First-principles data

Crystal	Symmetry	Method	Result
FrRb4F5	C2/m	DFT-r2SCAN	Rb 4p orbital occupancy per atom 6.0; occupied Rb 4p band centre relative to the VBM -7.60 eV; F 2p orbital occupancy per atom 5.8; occupied F 2p band centre relative to the VBM -0.45 eV
Ga3AgZr2	No. 8	DFT-r2SCAN	Zr 4d orbital occupancy per atom 3.1; barycentre of the filled part of the Zr 4d band referenced to the Fermi energy -1.89 eV; Ag 4d orbital occupancy per atom 9.6; barycentre of the filled part of the Ag 4d band referenced to the Fermi energy -5.70 eV; Ga 4s orbital occupancy per atom 1.0; barycentre of the filled part of the Ga 4s band referenced to the Fermi energy -7.19 eV
Na2MnTe3	C2/m	r2SCAN+rVV10	Mn 3d orbital occupancy per atom 5.5; barycentre of the filled part of the Mn 3d band referenced to the Fermi energy -3.39 eV; Te 5s orbital occupancy per atom 1.8; barycentre of the filled part of the Te 5s band referenced to the Fermi energy -10.77 eV; Te 5p orbital occupancy per atom 4.8; barycentre of the filled part of the Te 5p band referenced to the Fermi energy -2.25 eV
Ga2Ni4Sr3	No. 12	DFT-r2SCAN	Ni 3d orbital occupancy per atom 9.0; barycentre of the filled part of the Ni 3d band referenced to the Fermi energy -1.60 eV; Ga 4s orbital occupancy per atom 1.5; barycentre of the filled part of the Ga 4s band referenced to the Fermi energy -6.73 eV; Ga 4p orbital occupancy per atom 2.9; barycentre of the filled part of the Ga 4p band referenced to the Fermi energy -2.58 eV
Co2SbTe2	No. 194	r2SCAN+rVV10	Co 3d orbital occupancy per atom 8.0; barycentre of the filled part of the Co 3d band referenced to the Fermi energy -1.71 eV; Sb 5s orbital occupancy per atom 1.7; barycentre of the filled part of the Sb 5s band referenced to the Fermi energy -9.96 eV; Sb 5p orbital occupancy per atom 3.4; barycentre of the filled part of the Sb 5p band referenced to the Fermi energy -4.10 eV
MgCd2MnTe4	Pmm2	r2SCAN+rVV10	Cd 4d orbital occupancy per atom 10; occupied Cd 4d band centre relative to the VBM -8.12 eV; Mn 3d orbital occupancy per atom 5.4; occupied Mn 3d band centre relative to the VBM -2.77 eV; Te 5s orbital occupancy per atom 1.9; occupied Te 5s band centre relative to the VBM -10.58 eV
Tl2Ba	No. 194	DFT-r2SCAN	Ba 5p orbital occupancy per atom 5.9; barycentre of the filled part of the Ba 5p band referenced to the Fermi energy -14.36 eV; Tl 6s orbital occupancy per atom 1.5; barycentre of the filled part of the Tl 6s band referenced to the Fermi energy -6.57 eV; Tl 6p orbital occupancy per atom 2.3; barycentre of the filled part of the Tl 6p band referenced to the Fermi energy -2.08 eV
SnHfCa2O6	No. 14	DFT-r2SCAN	O 2p orbital occupancy per atom 5.1; occupied O 2p band centre relative to the VBM -1.48 eV